Simulation summary

HSE06 gives Si on As's site next to Si on As's site in zinc-blende GaAs (space group F-43m) (in its lowest form at each charge) a change in formation energy at a hydrostatic volume change of -1.5% (charge -1, Fermi level at the valence band top) of -10 meV, a change in formation energy at a hydrostatic volume change of +1.5% (charge -1, Fermi level at the valence band top) of 7 meV, a change in formation energy at -2% biaxial strain in the (001) plane in the most favourable orientation (charge -1, Fermi level at the valence band top) of -184 meV, a change in formation energy at +2% biaxial strain in the (001) plane in the most favourable orientation (charge -1, Fermi level at the valence band top) of -179 meV, a change in formation energy at -1% strain under uniaxial stress along [110] in the most favourable orientation (charge -1, Fermi level at the valence band top) of -120 meV and a change in formation energy at +1% strain under uniaxial stress along [110] in the most favourable orientation (charge -1, Fermi level at the valence band top) of -48 meV.
HSE06 gives a nearest-neighbor H(i)–V(Te) pair in CdTe (ground-state structure at each charge state q) (remark: the pair may not be bound; a charge isn't stable at this strain; not checked against measurements) a change in formation energy at a hydrostatic volume change of -1.5% (charge +3, Fermi level at the valence band top) of 234 meV and a change in formation energy at -2% biaxial strain in the (001) plane in the most favourable orientation (charge +3, Fermi level at the valence band top) of 334 meV.
HSE06 gives a nearest-neighbor Ge(C)–Al(C) pair in C (space group Fd-3m) (ground-state structure at each charge state q) a change in formation energy at a hydrostatic volume change of -1.5% (charge +1, Fermi level at the valence band top) of 768 meV, a change in formation energy at a hydrostatic volume change of +1.5% (charge +1, Fermi level at the valence band top) of -753 meV, a change in formation energy at -2% biaxial strain in the (001) plane in the most favourable orientation (charge +1, Fermi level at the valence band top) of 1930 meV, a change in formation energy at +2% biaxial strain in the (001) plane in the most favourable orientation (charge +1, Fermi level at the valence band top) of -1534 meV, a change in formation energy at -1% strain under uniaxial stress along [110] in the most favourable orientation (charge +1, Fermi level at the valence band top) of 328 meV and a change in formation energy at +1% strain under uniaxial stress along [110] in the most favourable orientation (charge +1, Fermi level at the valence band top) of -531 meV.
HSE06 gives Si on Hf's site next to W on Hf's site in monoclinic HfO2 (space group P21/c) (in its lowest form at each charge) (remark: the supercell may bias an open shell's anisotropy; not checked against measurements) a change in formation energy at a hydrostatic volume change of -1.5% (charge 0) of -72 meV, a change in formation energy at a hydrostatic volume change of +1.5% (charge 0) of 68 meV, a change in formation energy at +2% biaxial strain in the (001) plane (charge 0) of 71 meV, a change in formation energy at -1% strain under uniaxial stress along [100] (charge 0) of 5 meV and a change in formation energy at +1% strain under uniaxial stress along [100] (charge 0) of -16 meV.